Simulation summary

Task: estimate the r²SCAN result for RbFeTi3O8 [Amm2].
Answer: density 3.67 g/cm³, energy above competing phases 28 meV/atom and cohesive energy 6.11 eV/atom

Q: What does r2SCAN+U give for Na2Co3Al2O8F [P3m1] (spin polarization neglected)?
A: The volume is 11.2 Å³/atom.